Calculated properties

According to DFT (r2SCAN), Y6Rh5Zn (Immm, no. 71) has a stiffness matrix element C11 of 154 GPa, a stiffness matrix element C12 of 82.4 GPa, a stiffness matrix element C13 of 80.3 GPa, a stiffness matrix element C22 of 156 GPa, a stiffness matrix element C23 of 80.0 GPa and a stiffness matrix element C33 of 158 GPa.

At the DFT (r2SCAN) level, ordered Ba0.5Ca0.5ZrO3 (Cmmm, no. 65) shows a stiffness matrix element C11 of 294 GPa, a stiffness matrix element C12 of 63.1 GPa, a stiffness matrix element C13 of 94.3 GPa, a stiffness matrix element C22 of 272 GPa, a stiffness matrix element C23 of 101 GPa and a stiffness matrix element C33 of 347 GPa.

At the DFT (r2SCAN) level, Sc6Ge2SbS3 (C2/m, no. 12) shows a stiffness matrix element C46 of -11.6 GPa.

At the DFT (r2SCAN) level, Y3IrSn3 (C2/m, no. 12) shows a stiffness matrix element C11 of 157 GPa, a stiffness matrix element C12 of 52.4 GPa, a stiffness matrix element C13 of 44.8 GPa, a stiffness matrix element C22 of 134 GPa, a stiffness matrix element C23 of 73.0 GPa and a stiffness matrix element C33 of 133 GPa.

At the r2SCAN+U level, MgV5O12 (P1, no. 1) shows a stiffness matrix element C24 of 4.0 GPa, a stiffness matrix element C25 of -5.1 GPa, a stiffness matrix element C26 of 8.8 GPa, a stiffness matrix element C34 of 3.5 GPa, a stiffness matrix element C35 of 12.5 GPa and a stiffness matrix element C36 of -3.9 GPa.

At the DFT (r2SCAN) level, MgAgAuIn (F-43m, no. 216) shows a stiffness matrix element C11 of 96.8 GPa, a stiffness matrix element C12 of 88.4 GPa and a stiffness matrix element C44 of 52.4 GPa.

According to DFT (r2SCAN), Y2IrAgAl4 (Amm2, no. 38) has a stiffness matrix element C44 of 49.0 GPa, a stiffness matrix element C55 of 60.0 GPa and a stiffness matrix element C66 of 93.9 GPa.

According to DFT (r2SCAN), Ca4Co2NiC5 (C2/m, no. 12) has a stiffness matrix element C46 of -2.2 GPa.

At the DFT (r2SCAN) level, Ca3Ni4Si2 (C2/m, no. 12) shows a stiffness matrix element C11 of 116 GPa, a stiffness matrix element C12 of 44.6 GPa, a stiffness matrix element C13 of 45.1 GPa, a stiffness matrix element C22 of 177 GPa, a stiffness matrix element C23 of 62.0 GPa and a stiffness matrix element C33 of 129 GPa.

According to r2SCAN+rVV10, C10H16O4S2 (P-1, no. 2) has a stiffness matrix element C44 of 9.0 GPa, a stiffness matrix element C55 of 10.8 GPa, a stiffness matrix element C66 of 6.8 GPa, a stiffness matrix element C14 of -1.6 GPa, a stiffness matrix element C15 of 1.1 GPa and a stiffness matrix element C16 of 0.6 GPa.

At the DFT (r2SCAN) level, YSc2Ni (Pnma) shows a stiffness matrix element C11 of 101 GPa, a stiffness matrix element C12 of 43.6 GPa, a stiffness matrix element C13 of 44.8 GPa, a stiffness matrix element C22 of 89.5 GPa, a stiffness matrix element C23 of 51.0 GPa and a stiffness matrix element C33 of 102 GPa.

At the DFT (r2SCAN) level, SrPtSi3 (I4mm, no. 107) shows a stiffness matrix element C11 of 170 GPa, a stiffness matrix element C12 of 64.4 GPa, a stiffness matrix element C13 of 75.1 GPa, a stiffness matrix element C33 of 189 GPa, a stiffness matrix element C44 of 68.6 GPa and a stiffness matrix element C66 of 51.3 GPa.